| crystal | symmetry | method | result |
|---|---|---|---|
| MnNi5P | P4/mmm | r²SCAN | net spin moment 0.64 μB per atom |
| LaVS3 | Pnma | r²SCAN | electron effective mass me* along the c direction 1.6 m_0; electron effective mass me* along the a direction 1.9 m_0; electron m* (∥ b) 2.7 m_0 |
| TlBi2 | P6/mmm | r2SCAN+rVV10 | elastic tensor component C11 67.4 GPa; elastic tensor component C12 51.7 GPa; elastic tensor component C13 27.2 GPa; elastic tensor component C33 82.7 GPa; elastic tensor component C44 10.9 GPa |
| MoInSn | Fddd | r²SCAN | imaginary part of the interband dielectric function at 0.5 eV 44; imaginary part of the interband dielectric function at 0.75 eV 29; imaginary part of the interband dielectric function at 1 eV 24; imaginary part of the interband dielectric function at 1.25 eV 23; imaginary part of the interband dielectric function at 1.5 eV 22; imaginary part of the interband dielectric function at 2 eV 18 |
| F8SnY2 | C2/m | r²SCAN | ΔE(VB1–VB2) 1.19 eV |
| As2LaPt2Sr | P-3m1 | r²SCAN | ΔEf -1.33 eV/atom |
| MgInAlSe4 | I-4 | r2SCAN+rVV10 | effective mass of conduction electrons within the a–b plane 0.22 m_0; electron effective mass me* along the c direction 0.33 m_0 |
| GaRh2Sr | R-3m | r²SCAN | Sr-4d N(EF) per eV per Sr atom 0.25; Rh-4d N(EF) per eV per Rh atom 0.60; Ga-4s N(EF) per eV per Ga atom 0.060; Ga-4p N(EF) per eV per Ga atom 0.33 |
| zircon-type O4ScV | I41/amd | r2SCAN + spin-orbit coupling | magnitude of the valence-band spin splitting 0.00 meV; spin-splitting coefficient αVB 0.00 eV Å; spin splitting ΔCB 0.00 meV; spin-splitting coefficient αCB 0.00 eV Å |
| Ge2Ni5Y | Immm | r²SCAN | imaginary part of the interband dielectric function at 3 eV 8.8; imaginary part of the interband dielectric function at 5 eV 6.8 |
| Ag3MgSc | Cmcm | r²SCAN | 400–700 nm absorption cross section per volume of a sphere in water in the small-particle limit 25 μm²/μm³; 700–1350 nm absorption cross section per volume of a sphere in water in the small-particle limit 6.2 μm²/μm³ |
| AgGaSeTe | I212121 | r2SCAN+rVV10 | electron effective mass me* along the c direction 0.094 m_0; electron effective mass me* along the a direction 0.098 m_0; electron m* (∥ b) 0.12 m_0 |